Computed values

1. Ag3AmF8 in C2/m: r2SCAN E_f -2.2 eV/atom